Simulation summary

Compound; Symmetry; Theory; Result
KLiCu2Cl4; I222, orthorhombic; r2SCAN+rVV10; "C11 44.9 GPa; C12 13.3 GPa; C13 12.4 GPa; C22 27.4 GPa; C23 9.3 GPa; C33 25.5 GPa"
Sc2TaNbC4; P2/m, monoclinic; r²SCAN; "C44 182 GPa; C55 180 GPa; C66 187 GPa; C15 -13.7 GPa; C25 14.4 GPa; C35 0.5 GPa"
La8NTe3S3; R-3m, rhombohedral; r2SCAN+rVV10; "C11 107 GPa; C12 34.4 GPa; C13 47.1 GPa; C33 96.9 GPa; C44 46.4 GPa; C14 -19.6 GPa"
MgMn2(PO4)2F2; P-1, triclinic; r2SCAN+U; "C44 61.1 GPa; C55 64.1 GPa; C66 45.3 GPa; C14 -6.2 GPa; C15 -30.7 GPa; C16 -3.4 GPa"
La5ZnPb3; P63/mcm, hexagonal; r²SCAN; "C11 85.5 GPa; C12 48.4 GPa; C13 26.9 GPa; C33 68.5 GPa; C44 21.2 GPa"
MnGeTeO6; P312, trigonal; r2SCAN+U; "C11 318 GPa; C12 144 GPa; C13 69.4 GPa; C33 161 GPa; C44 46.5 GPa; C15 -1.7 GPa"
alpha-calcium pentafluoroaluminate; C2/c, monoclinic; r²SCAN; "C44 53.8 GPa; C55 64.6 GPa; C66 26.1 GPa; C15 62.3 GPa; C25 -19.4 GPa; C35 -24.4 GPa"
MgAg9Ga2; P4/mmm, tetragonal; r²SCAN; "C11 106 GPa; C12 90.2 GPa; C13 88.1 GPa; C33 104 GPa; C44 45.2 GPa; C66 41.4 GPa"
Nb5Ge3B; P63/mcm, hexagonal; r²SCAN; "C11 371 GPa; C12 126 GPa; C13 116 GPa; C33 336 GPa; C44 118 GPa"
HfNb5C6; C2/m; r²SCAN; "C44 233 GPa; C55 237 GPa; C66 204 GPa; C15 -39.1 GPa; C25 36.2 GPa; C35 2.6 GPa"
LiCN; Pnma; r²SCAN; "C11 19.0 GPa; C12 6.0 GPa; C13 8.8 GPa; C22 23.6 GPa; C23 6.1 GPa; C33 6.5 GPa"
Mn3Cr3O8; C2/m, monoclinic; r2SCAN+U; C46 19.6 GPa
TiTaFe2Ir2Al2; P-4m2, tetragonal; r²SCAN; "C11 386 GPa; C12 111 GPa; C13 137 GPa; C33 365 GPa; C44 131 GPa; C66 40.6 GPa"
La2Pd4GeP3; P-4m2; r²SCAN; "C11 179 GPa; C12 91.9 GPa; C13 107 GPa; C33 179 GPa; C44 51.7 GPa; C66 40.8 GPa"
ScMg8Pt6; R-3; r²SCAN; "C11 149 GPa; C12 71.7 GPa; C13 65.0 GPa; C33 166 GPa; C44 39.6 GPa; C14 0.4 GPa"
CIPS (CIPS); -; r2SCAN+rVV10; "C11 118 GPa; C12 35.8 GPa; C13 7.6 GPa; C22 116 GPa; C23 7.1 GPa; C33 35.5 GPa"
SrPt5Al2; Immm, orthorhombic; r²SCAN; "C11 199 GPa; C12 111 GPa; C13 105 GPa; C22 277 GPa; C23 111 GPa; C33 200 GPa"
Cr2RhWO8; Cmmm, orthorhombic; r2SCAN+U; "C11 568 GPa; C12 30.4 GPa; C13 154 GPa; C22 434 GPa; C23 170 GPa; C33 424 GPa"
chalcopyrite-type LiPN2; -; r²SCAN; "C11 280 GPa; C12 21.8 GPa; C13 123 GPa; C33 222 GPa; C44 166 GPa; C66 102 GPa"
barium metaniobate; C2221, orthorhombic; r²SCAN; "C44 42.2 GPa; C55 59.5 GPa; C66 58.7 GPa"
Ba2Rh6SnAs; R-3, rhombohedral; r²SCAN; C15 2.9 GPa
Mg2RuB6; Pbam, orthorhombic; r²SCAN; "C11 448 GPa; C12 108 GPa; C13 92.1 GPa; C22 406 GPa; C23 98.7 GPa; C33 334 GPa"
Sc5AsTe5; C2/m; r2SCAN+rVV10; C46 0.2 GPa
C13H18BrNO2; P-1, triclinic; r2SCAN+rVV10; "C44 5.5 GPa; C55 10.2 GPa; C66 5.5 GPa; C14 -0.7 GPa; C15 2.4 GPa; C16 3.7 GPa"